Computed values

| compound | symmetry | case | method | remark | result |
|---|---|---|---|---|---|
| clean bixbyite In2O3(111) surface | - | surface In atom (bonded to 5 O, and to Cl of the adsorbate; 1.0 Å below the adsorbate-free surface's top heavy atom; one of 2 alike) beside reacted TaCl5 (split into Cl4Ta (on In and O) and Cl (on In)), coverage 0.56 per nm² | r²SCAN+rVV10 | other products may be lower | smallest bond length d(In–O) 2.09 Å; longest In–O bond length 2.29 Å; substrate–adsorbate bond distance d(In–Cl) 2.52 Å |
| substitutional C on the O site plus added H near the a-SiO2/a-InGaZnO4 heterointerface (interface model 2) | - | 1.9 Å into the amorphous InGaZnO4 from interface 1 | DFT (r2SCAN) | one site in one model; one charge is only metastable; the passivant doesn't stay bonded at the defect; includes a wider rearrangement of the stack; an unsure charge correction; its depth differs with its charge; the same calculation in HSE06 missed its lab check | thermodynamic transition level ε(+5/+4) relative to the valence band maximum of amorphous InGaZnO4 3.53 eV |
| bare θ-TaN(0001), ending in Ta | - | C atom (in CH3O; bonded to 3 H and O) of reacted MeOH (split into CH3O (on Ta) and H (on Ta)), coverage 1.12 per nm² | r²SCAN+rVV10 | the surface is metastable, as it has a lower form; other products may be lower | bonded C–H distance 1.09 Å; bonded C–O distance 1.45 Å; perpendicular height above the outermost heavy atom of the adsorbate-free substrate 2.8 Å |
| gaseous La(NH2)(NMe2)2 | - | name: amidobis(dimethylamido)lanthanum | ωB97M-V without VV10//ωB97X-D3(BJ) | not checked against measurements | mean static electronic polarizability volume α′ 19.8 Å³ |
| clean Si(001)-2×1 whose outermost atomic layer is As | - | neutral Bi atom on Si's site, 2.36 nm² cell | HSE06-D3(BJ)//r²SCAN+rVV10 | r2SCAN+rVV10 missed its lab check; includes a rearrangement of the surface; its electronic state is in doubt | segregation energy from layer 9 to layer 3 (beneath a dimer row), negative if favorable 0.39 eV |
| amorphous gallium-zinc oxide (2:1 Ga:Zn) | - | O atom (bonded to 1 Ga and 3 Zn; to 2 Ga and 3 Zn without the defect; 2.43 Å from the defect) at an O vacancy holding two H (charge 0; as two H on metals; the missing O was bonded to 2 Ga and 2 Zn; nearest metals Zn at 1.7 Å, Ga at 2.0 Å, Ga at 2.2 Å, Zn at 2.4 Å and Zn at 3.5 Å) | DFT (r2SCAN) | not checked against measurements; a learned potential made the glass; with the core hole its sign may differ | O 1s XPS binding energy shift (initial-state approximation) referenced to the mean of all O sites in the defect-free film 0.28 eV; defect-induced initial-state shift in the O 1s binding energy of the same atom 0.13 eV |
| gas-phase ligand exchange PtH(MeCp)(CH3)2 + AlH3 → PtH2(MeCp)(CH3) + AlH2(CH3) | - | - | transition-state theory with Eckart tunneling on PBE0-D3(BJ)//ωB97X-D3(BJ) | not checked against measurements | base-10 logarithm of the limiting high-pressure rate constant k∞ in cm³ molecule⁻¹ s⁻¹ at 100 °C -17.2; base-10 logarithm of the limiting high-pressure rate constant k∞ in cm³ molecule⁻¹ s⁻¹ at 200 °C -16.5; base-10 logarithm of the limiting high-pressure rate constant k∞ in cm³ molecule⁻¹ s⁻¹ at 300 °C -16.1; base-10 logarithm of the limiting high-pressure rate constant k∞ in cm³ molecule⁻¹ s⁻¹ at 400 °C -15.7 |
| reaction SiH2Cl2* → SiHCl2* + H* on Co/Si-terminated CoSi(100) precovered with 1.9 (Cp) per nm² | - | 1.56 nm² cell | optB88-vdW//rev-vdW-DF2 | the same calculation in rev-vdW-DF2 missed its lab check on clean surfaces' barriers | forward activation barrier from the adsorbed reactant 0.29 eV; ETS − E(separately adsorbed products) 0.20 eV; ETS relative to the gas-phase reactant -1.56 eV |
| slab model of the monoclinic Hf0.5Zr0.5O2 (-111) surface (P21/c, free-standing, 6 cation layers) | - | Hf and Zr in alternate planes, 2×1 cell, bare, doped with 2 La for Hf and 1 O vacancy per 88 Å² cell, dopants in the second cation layer | one-shot HSE06 on r²SCAN+rVV10 orbitals and geometries | the same calculation in r2SCAN+rVV10 missed its lab check | relative energy of La at this site vs. the film center (negative if more stable here) -0.159 eV per La |
| gas-phase oxidative addition Mo(EtCp)2 + SiH4 → MoH(EtCp)2(SiH3) | - | - | r²SCAN-D4//ωB97X-D3(BJ) | the same calculation in ωB97M-V missed its lab check on activation energies; part of the path wasn't followed, so the barrier may be higher | H(TS) − H(reactants) at 298 K, triplet path, reactants at infinite separation 30.2 kJ mol⁻¹ |
| zircon (ZrSiO4) | - | complex of a substitutional La impurity at the Zr site and a missing O atom (LaZr–VO), charge -2, spin 1/2, about Cs symmetry, nucleus: O with 1 Si at 1.72 Å and 2 Zr at 2.08 to 2.21 Å, 4.37 Å from the atom with the most spin, mean of 2 alike | DD-PBE0 on HSE06 geometries | the sign means little, as η is near 1 | ¹⁷O CQ 2.33 MHz |
| aqueous [Ce(C4H5O6)(H2O)6]²⁺ | - | square antiprismatic, doublet, ligand bound by 1 alcohol OH and 1 carboxyl O, protonated at alcohol O, carboxyl O and coordinated alcohol O; ligand, in any protonation state: L-tartrate | ωB97M-V/SMD//B3LYP-D4 with 12 explicit outer waters | - | total IAO charge on the outer water molecules 0.51 e |
| vacancy on the Ga site near the interface of SiO2 on both polar surfaces of GaN | - | 5.9 Å into the GaN from interface 1, the Ga face, (0001), of GaN against SiO2, at a site bonded to 4 N | hybrid DFT (HSE06) | one site in one model; not converged with the cell's size; an unsure charge correction; this method missed its lab check | thermodynamic transition level ε(-2/-3) relative to the valence band maximum of amorphous SiO2 3.11 eV; trap depth below the conduction band of amorphous SiO2, -2/-3 transition 4.36 eV |
| cubic ZrC (zirconium monocarbide) | Fm-3m, no. 225 | added Cd atom, having taken the site of one C, which it pushed off | DFT (r2SCAN) | - | Bader charge on Cd -0.41 e; μ(Cd) 0 Bohr magnetons; relaxation volume 28.3 Å³; closest Cd-C contact 2.51 Å; closest Cd-Zr contact 2.61 Å |
| homogeneous gas-phase protolytic reaction between PtCl2(CO)2 and PH3 producing Pt(PH2)Cl(CO)2 and HCl | - | - | PBE0-D3(BJ)//ωB97X-D3(BJ) | the same calculation in ωB97M-V missed its lab check on transition metals' reaction enthalpies | ΔH_rxn at 298 K -9.3 kJ mol⁻¹ |
| fluorinated (-111) facet of m-ZrO2 carrying 18.0 F per nm² | - | recoil ejection of ZrF from the surface, kick along the outward normal to the group ZrF as a whole with ligands that it shared with its neighbours, which has 3 Zr-O, 3 Zr-F and 1 F-Zr bonds to the surface and whose Zr lies 2.30 Å below the highest atom, 1.33 nm² cell at 0 K, one trajectory after a recoil of 17.5 eV, the departing fragment being the kicked atoms with any ligands that hung on them, less any that have broken away | r²SCAN molecular dynamics | may be off, as the trajectory didn't conserve energy well | out-of-plane kinetic energy of the departing fragment at 9.58 fs 15.61 eV; out-of-plane kinetic energy of the departing fragment at 20.17 fs 12.94 eV; out-of-plane kinetic energy of the departing fragment at 31.73 fs 10.61 eV; out-of-plane kinetic energy of the departing fragment at 43.32 fs 8.57 eV; out-of-plane kinetic energy of the departing fragment at 56.1 fs 6.49 eV; out-of-plane kinetic energy of the departing fragment at 73.77 fs 3.91 eV |